Simulation summary

Crystal  Case  Functional  Remark  Result
NH2 on (1×1)-H/Ru(0001), H at fcc sites  0.99 intact molecules per nm²  r2SCAN+rVV10  at best metastable, as a reacted form is lower in r2SCAN+rVV10; a bond of the surface opens  Bader charge on the adsorbate (net, positive for electron loss) -0.31 e; ΔWF on adsorption -0.54 eV; absolute value of the Hirshfeld magnetic moment on the adsorbate 0.00 μB
SiHMe3 adsorbed on dried amorphous SiO2, with strained, exposed Si and 1.4 free OH per nm²  coverage 0.69 per nm², intact  r2SCAN+rVV10  one small patch, and a learned potential made the glass; the surface is metastable, as it has a lower form; at best metastable, as a reacted form is lower in r2SCAN+rVV10  Bader charge on the adsorbate (net, positive for electron loss) 0.08 e; vacuum energy level shift on adsorption -0.86 eV